## tetragonal Sn₄HgPt₃Ba₂ (P-4m2)
LDA results
formation enthalpy: -0.79 eV per atom

## trigonal Ta₂Na₂Se₃S (P3m1), -1% biaxial strain in the (0001) plane
HSE06 results
strain perpendicular to the (0001) plane: 0.567 %